DFT results

## AlN (aluminum nitride), substitutional gallium impurity at the aluminum site complexed with a substitutional magnesium impurity at the aluminum site, charge 0, spin 1/2, about Cs symmetry, nucleus: N with 2 Al at 1.90 Å, 1 Ga at 1.96 Å and 1 Mg at 2.24 Å, with the most spin
HSE06 results
isotropic ¹⁴N hyperfine coupling a: 17.9 MHz
axial ¹⁴N hyperfine coupling b (A∥ = a + 2b): 31.4 MHz
quadrupole coupling eQVzz/h of ¹⁴N: 4.89 MHz
field-gradient asymmetry η: 0.24
net spin on the atom (in its Voronoi cell): 0.661 electrons
net s spin on the atom (in its PAW sphere): 0.015 electrons